Computed values

| compound | system | method | remark | log₁₀ of uptake rate on oxidized Mo over SiO2 (lower limit, 250 °C) | log₁₀ of uptake rate on oxidized Mo over SiO2 (lower limit, 350 °C) | upper end of the estimated range of log10 of the oxidized Mo to SiO2 uptake rate ratio at 250 °C | upper end of the estimated range of log10 of the oxidized Mo to SiO2 uptake rate ratio at 350 °C |
|---|---|---|---|---|---|---|---|
| OH-terminated amorphous MoO3 (4.1 groups/nm², a model for natively oxidized Mo) relative to OH-terminated amorphous SiO2 (4.1 groups/nm²) | initial uptake of tricarbonyl(trimethylenemethane)ruthenium after the inhibitor trimethoxy(propyl)silane (100 Pa; a layer with a one-molecule gap in each cell wherever it stays), P_prec = 10 Pa | transition-state theory on HSE06-D3(BJ)//r²SCAN+rVV10 (no better than guessing on published processes) | r2SCAN+rVV10 missed its lab check on sticking probabilities; first steps on ideal surfaces, not a film's selectivity; one patch of a glass that a learned potential made; the limits are for a further step that takes 1 s or no time; the reference surface relaxed to a lower form; the slab has a lower form; this approach missed its lab check on selectivity; uptake on oxidised Mo is rough | 1.4 | -0.6 | 3.7 | 6.1 |